DFT results

| compound | case | functional | remark | result |
|---|---|---|---|---|
| amorphous InGaZnO4 | O atom (neighbours Ga at 1.97 Å (which has 4 O), Ga at 1.99 Å (4 O), Ga at 2.02 Å (4 O), Zn at 2.20 Å (5 O); 2.43 Å from the defect) at an O vacancy (charge +2; the missing O was bonded to 1 Ga and 2 Zn; nearest metals Zn at 1.9 Å, Ga at 2.1 Å, Zn at 2.6 Å, Zn at 2.8 Å and Zn at 3.3 Å), 1 eV broadening, energy scale calibrated to ZnO's measured peak | r²SCAN with half a core hole | not checked against measurements; a learned potential made the glass | peak cross-section of the O K-edge absorption (1st of 3 peaks) 1.45 Mb; peak cross-section of the O K-edge absorption (2nd of 3 peaks) 0.85 Mb; peak cross-section of the O K-edge absorption (3rd of 3 peaks) 0.59 Mb |
| amorphous In-Ga-Zn oxide (In:Ga:Zn = 1:3:2) | O atom (of a hydroxyl; neighbours Zn at 1.94 Å (which has 4 O), Zn at 1.98 Å (4 O), Zn at 2.16 Å (4 O); H at 0.998 Å; 1.0 Å from the defect) at interstitial H (charge +1; as a hydroxyl; nearest metals Zn at 2.2 Å, Zn at 2.4 Å, Ga at 2.4 Å, Zn at 2.5 Å and Zn at 2.5 Å), 1 eV broadening, energy scale calibrated to ZnO's measured peak | r²SCAN with half a core hole | not checked against measurements; a learned potential made the glass | peak cross-section of the O K-edge absorption (1st of 2 peaks) 1.05 Mb; peak cross-section of the O K-edge absorption (2nd of 2 peaks) 1.21 Mb |
| amorphous In-Zn oxide (In:Zn = 1:1) | O atom (neighbours Zn at 1.94 Å (which has 3 O), Zn at 2.03 Å (4 O), Zn at 2.04 Å (4 O), In at 2.10 Å (5 O); 1.7 Å from the defect) at an O vacancy (charge +2; the missing O was bonded to 1 In and 3 Zn; nearest metals Zn at 2.0 Å, Zn at 2.2 Å, Zn at 2.5 Å, In at 2.6 Å and Zn at 3.4 Å), 1 eV broadening, energy scale calibrated to ZnO's measured peak | r²SCAN with half a core hole | not checked against measurements; a learned potential made the glass | peak cross-section of the O K-edge absorption (1st of 3 peaks) 1.17 Mb; peak cross-section of the O K-edge absorption (2nd of 3 peaks) 1.13 Mb; peak cross-section of the O K-edge absorption (3rd of 3 peaks) 0.72 Mb |
| amorphous In-Ga-Zn oxide (In:Ga:Zn = 3:1:2) | O atom (neighbours Zn at 2.01 Å (which has 4 O), In at 2.14 Å (5 O), In at 2.21 Å (6 O), In at 2.23 Å (5 O)), defect-free, quenched sample 4, 1 eV broadening, energy scale calibrated to ZnO's measured peak | r²SCAN with half a core hole | not checked against measurements; a learned potential made the glass | peak cross-section of the O K-edge absorption (1st of 3 peaks) 0.95 Mb; peak cross-section of the O K-edge absorption (2nd of 3 peaks) 0.93 Mb; peak cross-section of the O K-edge absorption (3rd of 3 peaks) 0.71 Mb |
| amorphous In-Ga-Zn oxide (In:Ga:Zn = 5:1:6) | O atom (neighbours Zn at 1.99 Å (which has 4 O), Zn at 2.05 Å (4 O), In at 2.12 Å (5 O), In at 2.20 Å (6 O)), defect-free, quenched sample 1, 1 eV broadening, energy scale calibrated to ZnO's measured peak | r²SCAN with a full core hole | not checked against measurements; a learned potential made the glass | peak cross-section of the O K-edge absorption (1st of 2 peaks) 1.19 Mb; peak cross-section of the O K-edge absorption (2nd of 2 peaks) 0.76 Mb |
| amorphous In-Ga-Zn oxide (In:Ga:Zn = 1:1:2) | O atom (of a hydroxyl; neighbours Ga at 1.95 Å (which has 4 O), Zn at 2.01 Å (4 O), In at 2.35 Å (5 O); H at 0.981 Å; 0.98 Å from the defect) at interstitial H (charge +1; as a hydroxyl; nearest metals Ga at 2.5 Å, Zn at 2.6 Å, Zn at 2.6 Å, Ga at 2.7 Å and In at 2.7 Å), 1 eV broadening, energy scale calibrated to ZnO's measured peak | LAK with a full core hole on r²SCAN geometries | not checked against measurements; a learned potential made the glass | peak cross-section of the O K-edge absorption (1st of 2 peaks) 1.23 Mb; peak cross-section of the O K-edge absorption (2nd of 2 peaks) 1.46 Mb |
| amorphous multicomponent oxide with In, Ga and Zn cations in a mole ratio of 3:1:1 | O atom (neighbours Ga at 1.89 Å (which has 4 O), Zn at 1.91 Å (5 O), In at 2.11 Å (5 O), In at 2.29 Å (5 O)), defect-free, quenched sample 4, 1 eV broadening, energy scale calibrated to ZnO's measured peak | r²SCAN with a full core hole | not checked against measurements; a learned potential made the glass | peak cross-section of the O K-edge absorption (the only peak) 1.33 Mb |
| amorphous In-Ga-Zn oxide (In:Ga:Zn = 4:2:3) | O atom (neighbours Zn at 2.05 Å (which has 4 O), In at 2.14 Å (5 O), In at 2.17 Å (6 O), In at 2.27 Å (5 O); 2.54 Å from the defect) at an O vacancy (charge 0; the missing O was bonded to 3 In and 1 Zn; nearest metals In at 1.7 Å, In at 2.1 Å, Zn at 2.4 Å, In at 2.7 Å and Zn at 3.1 Å), 1 eV broadening, energy scale calibrated to ZnO's measured peak | r²SCAN with half a core hole | not checked against measurements; a learned potential made the glass; it may ionize in a larger cell | peak cross-section of the O K-edge absorption (1st of 3 peaks) 1.10 Mb; peak cross-section of the O K-edge absorption (2nd of 3 peaks) 0.74 Mb; peak cross-section of the O K-edge absorption (3rd of 3 peaks) 0.74 Mb |
| amorphous multicomponent oxide with In, Ga and Zn cations in a mole ratio of 1:2:1 | O atom (neighbours Ga at 1.82 Å (which has 5 O), In at 2.11 Å (6 O), In at 2.16 Å (5 O)), defect-free, quenched sample 1, 1 eV broadening, energy scale calibrated to ZnO's measured peak | LAK with a full core hole on r²SCAN geometries | not checked against measurements; a learned potential made the glass | peak cross-section of the O K-edge absorption (1st of 4 peaks) 0.85 Mb; peak cross-section of the O K-edge absorption (2nd of 4 peaks) 0.92 Mb; peak cross-section of the O K-edge absorption (3rd of 4 peaks) 0.60 Mb; peak cross-section of the O K-edge absorption (4th of 4 peaks) 0.50 Mb |
| amorphous multicomponent oxide with In, Ga and Zn cations in a mole ratio of 4:1:1 | O atom (neighbours Ga at 1.89 Å (which has 4 O), Zn at 2.08 Å (4 O), In at 2.14 Å (6 O), In at 2.40 Å (6 O)), defect-free, quenched sample 3, 1 eV broadening, energy scale calibrated to ZnO's measured peak | r²SCAN with half a core hole | not checked against measurements; a learned potential made the glass | peak cross-section of the O K-edge absorption (1st of 2 peaks) 1.35 Mb; peak cross-section of the O K-edge absorption (2nd of 2 peaks) 0.73 Mb |
| amorphous multicomponent oxide with In, Ga and Zn cations in a mole ratio of 10:1:1 | O atom (neighbours In at 2.16 Å (which has 5 O), In at 2.16 Å (6 O), In at 2.19 Å (5 O), In at 2.29 Å (5 O)), defect-free, quenched sample 3, 1 eV broadening, energy scale calibrated to ZnO's measured peak | r²SCAN with half a core hole | not checked against measurements; a learned potential made the glass | peak cross-section of the O K-edge absorption (1st of 4 peaks) 0.89 Mb; peak cross-section of the O K-edge absorption (2nd of 4 peaks) 1.18 Mb; peak cross-section of the O K-edge absorption (3rd of 4 peaks) 1.02 Mb; peak cross-section of the O K-edge absorption (4th of 4 peaks) 0.34 Mb |
| amorphous multicomponent oxide with In, Ga and Zn cations in a mole ratio of 2:1:2 | O atom (neighbours Ga at 1.93 Å (which has 4 O), Zn at 1.98 Å (4 O), Zn at 1.99 Å (5 O), In at 2.17 Å (6 O); 2.52 Å from the defect) at an O vacancy (charge 0; the missing O was bonded to 1 In, 1 Ga and 2 Zn; nearest metals Zn at 1.5 Å, Ga at 1.7 Å, In at 1.9 Å, Zn at 2.6 Å and Zn at 3.6 Å), 1 eV broadening, energy scale calibrated to ZnO's measured peak | LAK with a full core hole on r²SCAN geometries | not checked against measurements; a learned potential made the glass | peak cross-section of the O K-edge absorption (1st of 2 peaks) 1.06 Mb; peak cross-section of the O K-edge absorption (2nd of 2 peaks) 0.39 Mb |